Formula; Space group; Case; Method; Remark; Result
amorphous phase of GeO2; -; one Ar atom, at one cell's bottleneck, in a ring of 7 Ge and 7 O atoms, centred 2.36 Å from the nearest atom of the undisturbed glass, closest contact Ar to O 2.77 Å, at the transition state; r2SCAN+rVV10; a learned potential made the glass; "Bader charge of Ar -0.01 e; largest displacement of an atom of the glass 0.53 Å; strain energy of the glass 0.35 eV"
palladium (Pd); Fm-3m, No. 225; Ar_i migration, Ar kicks out a host Pd in its rest configuration, highest-energy saddle point for 3D diffusion, 6×Pd around Ar, displaced host Pd; r2SCAN; run without spin, though r2SCAN would give the crystal moments; "Bader charge of Ar -0.07 e; Bader volume of Ar 12.9 Å³"
TiSi2; Fddd; Ar trapped at a vacancy of Ti, Ar next to 4 Ti and 10 Si, one Si atom moved from its own site to a site of Ti; r2SCAN; -; "Bader charge of Ar -0.21 e; Bader volume of Ar 16.0 Å³"
amorphous phase of GeSe; -; one Ar atom, at one cell's bottleneck, in a ring of 11 Ge and 5 Se atoms, centred 1.83 Å from the nearest atom of the undisturbed glass, closest contact Ar to Se 3.00 Å, at the transition state; r2SCAN+rVV10; "a learned potential made the glass; the top is approximate, as no saddle converged"; "Bader charge of Ar -0.05 e; largest displacement of an atom of the glass 1.41 Å; strain energy of the glass 1.12 eV"
titanium monosilicide (TiSi); Pnma, No. 62; bound Ar–vacancy pair, with the vacancy on the Si site,, Ar adjacent to 5 Ti and 2 Si; r2SCAN; -; "Bader charge of Ar -0.33 e; Bader volume of Ar 15.8 Å³"